First-principles data

Calculations on Pt2CuZn8 (space group Immm) with DFT-r2SCAN yield a computed Eg (with SOC) of 0.00 eV.
Calculations on TaVMoRu (space group P4mm) with DFT-r2SCAN yield a computed Eg (with SOC) of 0.00 eV.